Simulation summary

| Formula | Space group | System | Theory | Formation energy [eV] |
|---|---|---|---|---|
| MnThU3N8 | I4mm | neutral N vacancy, N-rich | r²SCAN | 0.04 |
| Al4Zn5S11 | P1 | neutral Zn vacancy defect (Vac_Zn), Zn-rich | r²SCAN | 3.69 |
| In2Sr6Ba3As6Te3 | Aem2 | neutral Te vacancy defect (Vac_Te), Te-rich | r2SCAN+rVV10 | 4.17 |
| Si39C41 | P-42m | neutral Si vacancy defect (Vac_Si), Si-rich | r²SCAN | 5.20 |
| RuNiW2 | Cmcm | neutral Ni vacancy defect (Vac_Ni), Ni-rich | r²SCAN | 2.82 |
| Pt2TiMg | Fm-3m | neutral Mg vacancy defect (Vac_Mg), Mg-rich | r²SCAN | 2.08 |
| InCsH4 | Pnma | neutral In vacancy defect (Vac_In), In-rich | r²SCAN | 1.17 |
| Re10VTiN6 | P-6m2 | neutral N vacancy defect (Va_N), N-rich | r²SCAN | 0.38 |
| Cr2GeC MAX phase | - | neutral Ge vacancy defect (Vac_Ge), Ge-rich | r²SCAN | 1.19 |
| GaAg3Sc4 | P4/mmm | neutral Ga vacancy defect (Vac_Ga), Ga-rich | r²SCAN | 2.36 |
| BiSc(BO3)2 | R-3 | neutral O vacancy, O-rich | r²SCAN | 5.99 |
| B13C3N12 | P-6 | neutral N vacancy defect (Vac_N), N-rich | r²SCAN | 5.11 |
| Hf3NiS6 | R3 | neutral S vacancy defect (Vac_S), S-rich | r²SCAN | 4.13 |
| NaTlCu12Al16Th2O48 | F23 | neutral O vacancy, O-rich | r²SCAN | 2.27 |
| AgLa2LiTe4 | P-4 | neutral Te vacancy defect (Vac_Te), Te-rich | r2SCAN+rVV10 | 3.31 |
| Ca2Zn2As2S | R-3m | neutral S vacancy, S-rich | r2SCAN+rVV10 | 5.37 |
| Zn2Mg9As4Te5 | R-3m | neutral Te vacancy defect (Vac_Te), Te-rich | r2SCAN+rVV10 | 3.61 |
| PdNiW | Pmmn | neutral Ni vacancy defect (Vac_Ni), Ni-rich | r²SCAN | 2.20 |
| Bi2Ba9Te6 | Cmcm | neutral Te vacancy defect (Vac_Te), Te-rich | r2SCAN+rVV10 | 4.54 |
| HfKON | P4/nmm | neutral Hf vacancy defect (Vac_Hf), Hf-rich | r²SCAN | 11.76 |
| Zr4GaN4 | R3m | neutral Ga vacancy defect (Vac_Ga), Ga-rich | r²SCAN | 2.34 |
| TlZnO5As | Pnnm | neutral Zn vacancy defect (Vac_Zn), Zn-rich | r²SCAN | 5.72 |
| Mg2Sr6As2Te5 | R-3m | neutral Te vacancy defect (Vac_Te), Te-rich | r2SCAN+rVV10 | 4.59 |
| Ba4SiTe2 | I-42d | neutral Te vacancy defect (Vac_Te), Te-rich | r2SCAN+rVV10 | 4.57 |
| CuSc3O6 | R3 | neutral O vacancy, O-rich | r²SCAN | 2.26 |
| Cd2TeSe | P-4m2 | neutral Se vacancy defect (Vac_Se), Se-rich | r2SCAN+rVV10 | 3.02 |
| BiNaS2 | C2/c | neutral Bi vacancy defect (Vac_Bi), Bi-rich | r2SCAN+rVV10 | 3.61 |
| SnAg2Ca6Te3 | C2/m | neutral Ag vacancy defect (Vac_Ag), Ag-rich | r2SCAN+rVV10 | 0.06 |
| SnSr4Se2S3 | Imm2 | neutral Se vacancy defect (Vac_Se), Se-rich | r²SCAN | 4.83 |
| wolframite-type GaTaO4 | P2/c | neutral O vacancy, O-rich | r²SCAN | 5.71 |
| Cs3Bi7O9Te3 | P-3 | neutral Bi vacancy, Bi-rich | r²SCAN | 1.53 |
| HfBaN2 | P4/nmm | neutral N vacancy defect (Vac_N), N-rich | GGA-PBEsol | 2.96 |